PBEsol on rescaled r2SCAN geometries gives cleavage through a sheet of interstitial N in the (100) plane of Cu (Fm-3m) (1 N per 4 primitive in-plane unit cells (planar density 3.92 × 10¹⁴ cm⁻²), electrically neutral cell, fracture plane between layers initially 1.79 Å apart) (remark: not checked against measurements) a rigid ΔW_sep per N atom (doped minus pure crystal) of -1.46 eV, a σ_max of the rigid traction–separation curve (estimated at the r²SCAN peak position) of 20.3 GPa and a relative change in cohesive strength vs. the pure crystal (estimated at the r2SCAN peak-stress separation) of -18.4 %.